Formula & Symmetry & Method & Remark & Result \\
\hline
triclinic Cu3OF5 & No. 2 & r2SCAN & - & largest spin moment within a sphere 1.04 μB \\
trigonal RbRuAsO6 & No. 149 & r²SCAN shifted to the HSE06 gap & - & refractive index at long wavelengths 2.31; electronic permittivity 5.35; refractive index at 589 nm 2.53; birefringence at long wavelengths 0.427; birefringence at 589 nm 0.615; onset of direct absorption at 1 per μm 1.76 eV \\
rhombohedral AuCrO2 & No. 166 & r²SCAN+SOC & - & orbital moments (spins along c, Cr) -0.019 μB; orbital moments (spins along a, Cr) -0.024 μB \\
orthorhombic Ba3TiBi3 & No. 64 & r²SCAN+rVV10 & - & site moments (Ti) 0.97 μB \\
Sr2Cu4AsP3 & P-4m2 & r2SCAN & - & electrons per atom (filled shells, Cu 3d) 9.7; band centre from the Fermi level (filled shells, Cu 3d) -3.23 eV; electrons per atom (filled shells, As 4s) 1.8; band centre from the Fermi level (filled shells, As 4s) -11.21 eV; electrons per atom (filled shells, As 4p) 3.9; band centre from the Fermi level (filled shells, As 4p) -3.81 eV \\
CoPuF6 & R-3 & HSE06 & - & sizes of the largest moments within atomic spheres (Pu) 3.55 μB; sizes of the largest moments within atomic spheres (Co) 2.67 μB \\
rhombohedral LaAgSe2 & No. 166 & r²SCAN+rVV10 & - & field gradient Vzz (Se) -3.88 ×10²¹ V/m²; field gradient's asymmetry (Se) 0.00 \\
Sr2Pb2ErCu3O8 & P4/mmm & HSE06 & 4f levels left out & calculated least direct gap 2.20 eV; calculated band gap with spin-orbit coupling 2.16 eV \\